Computed values

crystal  space group  theory  result
C7H6ClN5  P21/c  r2SCAN+rVV10  number of 2p electrons per carbon atom in filled states 2.7; VBM-referenced center of mass of the occupied C 2p partial DOS -4.94 eV; number of 1s electrons per hydrogen atom in filled states 0.6; VBM-referenced center of mass of the occupied H 1s partial DOS -6.20 eV; number of 2p electrons per nitrogen atom in filled states 3.4; VBM-referenced center of mass of the occupied N 2p partial DOS -4.89 eV
triclinic RbGaAs2O7  P-1  r²SCAN  number of 4p electrons per rubidium atom in filled states 6.0; VBM-referenced center of mass of the occupied Rb 4p partial DOS -8.15 eV; number of 4s electrons per gallium atom in filled states 0.5; VBM-referenced center of mass of the occupied Ga 4s partial DOS -6.57 eV; number of 4p electrons per gallium atom in filled states 0.8; VBM-referenced center of mass of the occupied Ga 4p partial DOS -4.40 eV
monoclinic Cs4ThO4  C2/m  r2SCAN+rVV10  number of 5p electrons per cesium atom in filled states 5.9; VBM-referenced center of mass of the occupied Cs 5p partial DOS -8.32 eV; number of 6d electrons per thorium atom in filled states 1.5; VBM-referenced center of mass of the occupied Th 6d partial DOS -1.74 eV; number of 5f electrons per thorium atom in filled states 0.7; VBM-referenced center of mass of the occupied Th 5f partial DOS -0.82 eV
Tl4Mg3SnF12  Im-3m  r²SCAN  number of 5p electrons per tin atom in filled states 0.8; VBM-referenced center of mass of the occupied Sn 5p partial DOS -5.63 eV; number of 2p electrons per fluorine atom in filled states 5.7; VBM-referenced center of mass of the occupied F 2p partial DOS -3.94 eV
orthorhombic La5Y3O12  I2_12_12_1  r²SCAN  number of 5d electrons per lanthanum atom in filled states 1.2; VBM-referenced center of mass of the occupied La 5d partial DOS -1.84 eV; number of 4f electrons per lanthanum atom in filled states 0.2; VBM-referenced center of mass of the occupied La 4f partial DOS -0.98 eV; number of 4d electrons per yttrium atom in filled states 1.1; VBM-referenced center of mass of the occupied Y 4d partial DOS -1.81 eV
orthorhombic Fr2Pd3NpS6  Fmmm  r2SCAN+rVV10  number of 4d electrons per palladium atom in filled states 8.8; VBM-referenced center of mass of the occupied Pd 4d partial DOS -2.48 eV; number of 6d electrons per neptunium atom in filled states 2.5; number of 5f electrons per neptunium atom in filled states 3.9; VBM-referenced center of mass of the occupied Np 5f partial DOS -0.65 eV; number of 3p electrons per sulfur atom in filled states 4.6
hexagonal Ta3SeI7  P6_3mc  r2SCAN+rVV10  number of 5d electrons per tantalum atom in filled states 4.0; VBM-referenced center of mass of the occupied Ta 5d partial DOS -2.25 eV; number of 4p electrons per selenium atom in filled states 4.3; VBM-referenced center of mass of the occupied Se 4p partial DOS -3.14 eV; number of 5p electrons per iodine atom in filled states 5.1; VBM-referenced center of mass of the occupied I 5p partial DOS -3.13 eV
orthorhombic MnZn6Ga  Amm2  r²SCAN  number of 3d electrons per manganese atom in filled states 5.8; barycentre of the filled part of the Mn 3d band referenced to the Fermi energy -3.03 eV; number of 3d electrons per zinc atom in filled states 10; barycentre of the filled part of the Zn 3d band referenced to the Fermi energy -7.89 eV; number of 4s electrons per gallium atom in filled states 1.6; barycentre of the filled part of the Ga 4s band referenced to the Fermi energy -6.89 eV
SrNiAuGa2  P4/nmm  r²SCAN  number of 4p electrons per gallium atom in filled states 2.5; barycentre of the filled part of the Ga 4p band referenced to the Fermi energy -2.85 eV
orthorhombic Hg2Zn2O2(SO4)2·H2O  Pbcm  r²SCAN  number of 3p electrons per sulfur atom in filled states 1.2; VBM-referenced center of mass of the occupied S 3p partial DOS -6.18 eV; number of 2p electrons per oxygen atom in filled states 5.0; VBM-referenced center of mass of the occupied O 2p partial DOS -3.10 eV
rhombohedral Hf3N2  R3m  r²SCAN  number of 5d electrons per hafnium atom in filled states 2.6; barycentre of the filled part of the Hf 5d band referenced to the Fermi energy -2.90 eV; number of 2p electrons per nitrogen atom in filled states 4.1; barycentre of the filled part of the N 2p band referenced to the Fermi energy -5.32 eV
BaAl2Si2O8  P21/c  r²SCAN  number of 5p electrons per barium atom in filled states 5.9; VBM-referenced center of mass of the occupied Ba 5p partial DOS -10.05 eV; number of 3p electrons per aluminum atom in filled states 0.7; VBM-referenced center of mass of the occupied Al 3p partial DOS -3.34 eV; number of 3p electrons per silicon atom in filled states 0.9; VBM-referenced center of mass of the occupied Si 3p partial DOS -3.79 eV
Sr8Au2In  C2/m  r²SCAN  number of 5d electrons per gold atom in filled states 9.9; barycentre of the filled part of the Au 5d band referenced to the Fermi energy -4.67 eV; number of 5s electrons per indium atom in filled states 1.7; barycentre of the filled part of the In 5s band referenced to the Fermi energy -4.91 eV; number of 5p electrons per indium atom in filled states 3.7; barycentre of the filled part of the In 5p band referenced to the Fermi energy -0.92 eV
monoclinic Tl2ThCl6  P2_1/c  r2SCAN+rVV10  number of 6s electrons per thallium atom in filled states 2.0; VBM-referenced center of mass of the occupied Tl 6s partial DOS -2.61 eV; number of 6p electrons per thallium atom in filled states 0.7; number of 6d electrons per thorium atom in filled states 2.1; number of 5f electrons per thorium atom in filled states 0.6; VBM-referenced center of mass of the occupied Th 5f partial DOS -1.23 eV
orthorhombic BaAuIn2Sn  Imm2  r²SCAN  number of 5p electrons per indium atom in filled states 2.3; barycentre of the filled part of the In 5p band referenced to the Fermi energy -2.86 eV; number of 5s electrons per tin atom in filled states 1.5; barycentre of the filled part of the Sn 5s band referenced to the Fermi energy -7.14 eV; number of 5p electrons per tin atom in filled states 2.9; barycentre of the filled part of the Sn 5p band referenced to the Fermi energy -2.83 eV
trigonal BaPdIrO6  P312  r²SCAN  number of 2p electrons per oxygen atom in filled states 4.9; VBM-referenced center of mass of the occupied O 2p partial DOS -3.35 eV
triclinic C24H26N4O4  P-1  r2SCAN+rVV10  number of 2p electrons per nitrogen atom in filled states 3.3; VBM-referenced center of mass of the occupied N 2p partial DOS -3.96 eV
tetragonal K2TlZn2F7  I4/mmm  r²SCAN  number of 3p electrons per potassium atom in filled states 6.0; VBM-referenced center of mass of the occupied K 3p partial DOS -11.18 eV; number of 6s electrons per thallium atom in filled states 1.9; VBM-referenced center of mass of the occupied Tl 6s partial DOS -1.84 eV; number of 6p electrons per thallium atom in filled states 0.5; VBM-referenced center of mass of the occupied Tl 6p partial DOS -3.51 eV
hexagonal TaFeB4  P6/mmm  r²SCAN  number of 5d electrons per tantalum atom in filled states 3.9; barycentre of the filled part of the Ta 5d band referenced to the Fermi energy -4.84 eV; number of 3d electrons per iron atom in filled states 6.6; barycentre of the filled part of the Fe 3d band referenced to the Fermi energy -3.31 eV; number of 2p electrons per boron atom in filled states 2.6; barycentre of the filled part of the B 2p band referenced to the Fermi energy -6.20 eV
trigonal Sc2Mg3Pd4  P-3m1  r²SCAN  number of 3d electrons per scandium atom in filled states 1.8; barycentre of the filled part of the Sc 3d band referenced to the Fermi energy -2.44 eV; number of 4d electrons per palladium atom in filled states 9.4; barycentre of the filled part of the Pd 4d band referenced to the Fermi energy -3.50 eV
trigonal ordered LiBr0.8Cl0.2  P3m1  r²SCAN  number of 4p electrons per bromine atom in filled states 5.8; VBM-referenced center of mass of the occupied Br 4p partial DOS -1.02 eV; number of 3p electrons per chlorine atom in filled states 5.8; VBM-referenced center of mass of the occupied Cl 3p partial DOS -1.69 eV
orthorhombic RbLiNpO3  Cmcm  r2SCAN+U  number of 4p electrons per rubidium atom in filled states 5.9; VBM-referenced center of mass of the occupied Rb 4p partial DOS -11.31 eV; number of 6d electrons per neptunium atom in filled states 1.5; VBM-referenced center of mass of the occupied Np 6d partial DOS -3.96 eV; number of 5f electrons per neptunium atom in filled states 3.8; VBM-referenced center of mass of the occupied Np 5f partial DOS -1.15 eV
orthorhombic HfMnGa2  Pnma  r²SCAN  number of 5d electrons per hafnium atom in filled states 3.1; barycentre of the filled part of the Hf 5d band referenced to the Fermi energy -2.23 eV; number of 3d electrons per manganese atom in filled states 5.7; barycentre of the filled part of the Mn 3d band referenced to the Fermi energy -2.67 eV; number of 4s electrons per gallium atom in filled states 1.1; barycentre of the filled part of the Ga 4s band referenced to the Fermi energy -6.80 eV
Ce3ScHf2P6  C2/m  r²SCAN  number of 3p electrons per phosphorus atom in filled states 3.8; barycentre of the filled part of the P 3p band referenced to the Fermi energy -3.14 eV